## aluminum tetraoxycarbide (Al4CO4) [Cmc21, #36]
r2SCAN results
lowest q = 0 optical phonon frequency ν_opt (minus sign if imaginary): 158.5 cm^-1
average ε∞: 3.143
orientationally averaged refractive index in the long-wavelength limit: 1.773
observed: Al4CO4 (orthorhombic): refractive index = 2.01 (at 589 nm, greatest principal value)

## ordered Ga0.2Al0.8N [I-4, #82]
PET-MAD-S 1.6 (machine-learned potential) results
lowest q = 0 optical phonon frequency ν_opt (minus sign if imaginary): 256.1 cm^-1
κl,avg (300 K): 97.91 W/m-K
κph(300 K) perpendicular to the c axis: 100.9 W/m-K
κL,c(300 K): 91.95 W/m-K
average lattice thermal conductivity of the isotopically pure crystal at room temperature: 101.7 W/m-K

## WPt3 [Pm-3m, #221]
EAM (force field) results
lowest q = 0 optical phonon frequency ν_opt (minus sign if imaginary): 83.61 cm^-1

## calcium metatantalate (CaTa2O6) [P4/mmm, #123]
HSE06 results
lowest q = 0 optical phonon frequency ν_opt (minus sign if imaginary): 13.32 cm^-1

## C49 titanium disilicide [Cmcm, #63]
r2SCAN results
lowest q = 0 optical phonon frequency ν_opt (minus sign if imaginary): 198.8 cm^-1

## L12 Pt3Sn [Pm-3m, #221], (111) in-plane biaxial strain of +1%
PBEsol results
lowest q = 0 optical phonon frequency ν_opt (minus sign if imaginary): 83.91 cm^-1

## tin selenide (SnSe) [P3m1, #156]
r2SCAN+rVV10 results
lowest q = 0 optical phonon frequency ν_opt (minus sign if imaginary): 145.7 cm^-1

## Sc2InAl3N6 [P-3m1, #164], (0001) in-plane biaxial strain of -0.8%
r2SCAN results
lowest q = 0 optical phonon frequency ν_opt (minus sign if imaginary): 98.62 cm^-1
κl,avg (300 K): 15.03 W/m-K
κph(300 K) perpendicular to the c axis: 16.42 W/m-K
κL,c(300 K): 12.24 W/m-K
average lattice thermal conductivity of the isotopically pure crystal at room temperature: 15.04 W/m-K

## TaNb2SiC4 [P3m1, #156]
PET-OMat-S (machine-learned potential) results
lowest q = 0 optical phonon frequency ν_opt (minus sign if imaginary): 53.09 cm^-1

## ZrAlGa2 [P4/mmm, #123]
PBEsol results
lowest q = 0 optical phonon frequency ν_opt (minus sign if imaginary): 120.0 cm^-1

## Cd4Mg3Se2Te5 [R3m, #160]
r2SCAN results
lowest q = 0 optical phonon frequency ν_opt (minus sign if imaginary): 17.67 cm^-1

## 2H-gold
LDA results
lowest q = 0 optical phonon frequency ν_opt (minus sign if imaginary): 40.38 cm^-1

## ScRh3B2 [P6/mmm, #191]
PBEsol results
lowest q = 0 optical phonon frequency ν_opt (minus sign if imaginary): -38.20 cm^-1

## Hf2ZrPtS8 [C2/m, #12]
PBEsol results
lowest q = 0 optical phonon frequency ν_opt (minus sign if imaginary): -107.1 cm^-1

## ordered Ge0.625Sn0.375 [R3m, #160]
GFN1-xTB (tight binding) results
lowest q = 0 optical phonon frequency ν_opt (minus sign if imaginary): 28.51 cm^-1

## TiSnTaSe6 [P3m1, #156], (10-10) in-plane biaxial strain of -1%
rVV10 results
lowest q = 0 optical phonon frequency ν_opt (minus sign if imaginary): 20.67 cm^-1